- H_i in a-In-Nb-O (In:Nb = 5:1): HISS (remark: a learned potential made the glass; leaves out levels buried in the valence band) standard deviation over sites of the filled Kohn-Sham level of H (charge -1) 0.13 eV